Simulation summary

compound & case & functional & remark & result \\
\hline
amorphous In-Ga-Zn oxide (In:Ga:Zn = 2:1:3) & O atom (neighbours Ga at 1.87 Å (which has 5 O), Zn at 1.95 Å (4 O), In at 2.03 Å (5 O); 2.87 Å from the defect) at interstitial H (charge -1; as H on metal; nearest metals Zn at 1.5 Å, Zn at 1.8 Å, Zn at 1.9 Å, Zn at 2.9 Å and Zn at 3.4 Å) & r²SCAN & not checked against measurements; a learned potential made the glass; usually not the lowest form at this charge; includes a lasting rearrangement of the glass; without the cell's charged background, about 0.2 eV higher per unit of positive charge; with the core hole its sign may differ & O 1s binding energy shift in the initial-state approximation, relative to the O mean in the pristine film -0.60 eV; O 1s BE shift (initial state only, same atom, defective minus pristine) -0.73 eV \\
amorphous Ga-Zn oxide (Ga:Zn = 5:1) & O atom (bonded to 3 Ga; 3.78 Å from the defect) at an O vacancy (charge 0; the missing O was bonded to 3 Ga; nearest metals Ga at 1.6 Å, Ga at 1.7 Å, Ga at 2.3 Å, Ga at 3.2 Å and Ga at 3.3 Å) & r²SCAN & not checked against measurements; a learned potential made the glass; includes a lasting rearrangement of the glass; with the core hole its sign may differ & O 1s binding energy shift in the initial-state approximation, relative to the O mean in the pristine film 0.34 eV; O 1s BE shift (initial state only, same atom, defective minus pristine) -0.20 eV \\
amorphous oxide with a metal composition of In:Ga:Zn = 1:2:1 & O atom (bonded to 2 In and 1 Ga; 3.08 Å from the defect) at an O vacancy (charge +2; the missing O was bonded to 2 In and 1 Ga; nearest metals Ga at 2.4 Å, In at 2.4 Å, In at 2.4 Å, Zn at 3.0 Å and In at 3.6 Å) & r²SCAN & not checked against measurements; a learned potential made the glass; without the cell's charged background, about 0.2 eV higher per unit of positive charge; with the core hole its sign may differ & O 1s binding energy shift in the initial-state approximation, relative to the O mean in the pristine film 0.26 eV; O 1s BE shift (initial state only, same atom, defective minus pristine) 0.40 eV \\
indium zinc oxide (amorphous, 1 In per 1 Zn) & O atom (bonded to 3 In and 1 Zn; 3.36 Å from the defect) at an O vacancy with one H 2.3 Å away (charge -1; as H on metal; the missing O was bonded to 1 In and 3 Zn; the metals nearest to the vacant site are In at 1.5 Å, Zn at 1.7 Å, Zn at 1.9 Å, Zn at 2.4 Å and Zn at 3.4 Å) & r²SCAN & not checked against measurements; a learned potential made the glass; it may ionize in a larger cell; metals trap two of the electrons, and in HSE06 such forms are almost never as stable as charge +1; without the cell's charged background, about 0.2 eV higher per unit of positive charge; with the core hole its sign may differ & O 1s binding energy shift in the initial-state approximation, relative to the O mean in the pristine film 0.28 eV; O 1s BE shift (initial state only, same atom, defective minus pristine) -0.03 eV \\
amorphous In-Ga-Zn oxide (In:Ga:Zn = 3:1:1) & O atom (bonded to 2 In and 2 Ga; 3.66 Å from the defect) at an O vacancy with one H 3.6 Å away (charge -1; as H on metal; the missing O was bonded to 3 In; the metals nearest to the vacant site are Ga at 1.7 Å, In at 1.7 Å, In at 2.3 Å, In at 3.1 Å and In at 3.1 Å) & r²SCAN & not checked against measurements; a learned potential made the glass; it may ionize in a larger cell; metals trap two of the electrons, and in HSE06 such forms are almost never as stable as charge +1; without the cell's charged background, about 0.2 eV higher per unit of positive charge; with the core hole its sign may differ & O 1s binding energy shift in the initial-state approximation, relative to the O mean in the pristine film 0.08 eV; O 1s BE shift (initial state only, same atom, defective minus pristine) -0.26 eV \\
indium gallium oxide (amorphous, 1 In per 5 Ga) & O atom (bonded to 1 In and 2 Ga; 3.47 Å from the defect) at an O vacancy holding one H (charge -1; as H on metal; the missing O was bonded to 4 Ga; nearest metals Ga at 1.4 Å, Ga at 1.8 Å, Ga at 2.3 Å, Ga at 2.5 Å and Ga at 3.3 Å) & r²SCAN & not checked against measurements; a learned potential made the glass; it may ionize in a larger cell; metals trap two of the electrons, and in HSE06 such forms are almost never as stable as charge +1; without the cell's charged background, about 0.2 eV higher per unit of positive charge; with the core hole its sign may differ & O 1s binding energy shift in the initial-state approximation, relative to the O mean in the pristine film -0.64 eV; O 1s BE shift (initial state only, same atom, defective minus pristine) -0.07 eV \\
amorphous oxide with a metal composition of In:Ga:Zn = 1:4:1 & O atom (bonded to 2 Ga and 1 Zn; 3.32 Å from the defect) at an O vacancy (charge 0; the missing O was bonded to 2 Ga and 1 Zn; nearest metals Ga at 1.5 Å, Ga at 1.6 Å, Zn at 2.7 Å, Ga at 3.0 Å and Ga at 3.5 Å) & r²SCAN & not checked against measurements; a learned potential made the glass; with the core hole its sign may differ & O 1s binding energy shift in the initial-state approximation, relative to the O mean in the pristine film 0.65 eV; O 1s BE shift (initial state only, same atom, defective minus pristine) 0.35 eV \\
amorphous oxide with a metal composition of In:Ga:Zn = 4:1:1 & O atom (bonded to 2 In and 2 Zn; 3.33 Å from the defect) at interstitial H (charge +1; as a hydroxyl; nearest metals In at 2.5 Å, Zn at 2.5 Å, In at 2.6 Å, In at 2.8 Å and In at 3.0 Å) & r²SCAN & not checked against measurements; a learned potential made the glass; without the cell's charged background, about 0.2 eV higher per unit of positive charge; with the core hole its sign may differ & O 1s binding energy shift in the initial-state approximation, relative to the O mean in the pristine film -0.52 eV; O 1s BE shift (initial state only, same atom, defective minus pristine) 0.04 eV \\
amorphous Ga-Zn oxide (Ga:Zn = 1:2) & O atom (bonded to 4 Zn; 2.74 Å from the defect) at interstitial H (charge -1; as a hydroxyl; nearest metals Zn at 2.4 Å, Zn at 2.4 Å, Zn at 2.4 Å, Zn at 2.7 Å and Ga at 2.9 Å) & r²SCAN & not checked against measurements; a learned potential made the glass; it may ionize in a larger cell; metals trap two of the electrons, and in HSE06 such forms are almost never as stable as charge +1; includes a lasting rearrangement of the glass; without the cell's charged background, about 0.2 eV higher per unit of positive charge; with the core hole its sign may differ & O 1s binding energy shift in the initial-state approximation, relative to the O mean in the pristine film -0.76 eV; O 1s BE shift (initial state only, same atom, defective minus pristine) 0.04 eV \\
indium zinc oxide (amorphous, 1 In per 2 Zn) & O atom (bonded to 4 Zn; 3.51 Å from the defect) at an O vacancy with one H 2.5 Å away (charge -1; as H on metal; the missing O was bonded to 1 In and 3 Zn; the metals nearest to the vacant site are In at 1.6 Å, Zn at 1.8 Å, Zn at 1.8 Å, Zn at 2.1 Å and In at 3.4 Å) & r²SCAN & not checked against measurements; a learned potential made the glass; it may ionize in a larger cell; metals trap two of the electrons, and in HSE06 such forms are almost never as stable as charge +1; without the cell's charged background, about 0.2 eV higher per unit of positive charge; with the core hole its sign may differ & O 1s binding energy shift in the initial-state approximation, relative to the O mean in the pristine film -0.21 eV; O 1s BE shift (initial state only, same atom, defective minus pristine) 0.05 eV \\
amorphous In-Ga oxide (In:Ga = 1:1) & O atom (neighbours Ga at 1.81 Å (which has 4 O), In at 2.07 Å (6 O), In at 2.17 Å (5 O)), defect-free, quenched sample 5 & r²SCAN & not checked against measurements; a learned potential made the glass & O 1s binding energy shift in the initial-state approximation, relative to the O mean in the pristine film -0.41 eV \\
amorphous Ga2O3 & O atom (bonded to 3 Ga; 2.56 Å from the defect) at an O vacancy (charge 0; the missing O was bonded to 3 Ga; nearest metals Ga at 1.7 Å, Ga at 1.7 Å, Ga at 2.1 Å, Ga at 3.1 Å and Ga at 3.2 Å) & r²SCAN & not checked against measurements; a learned potential made the glass; with the core hole its sign may differ & O 1s binding energy shift in the initial-state approximation, relative to the O mean in the pristine film -0.34 eV; O 1s BE shift (initial state only, same atom, defective minus pristine) 0.37 eV \\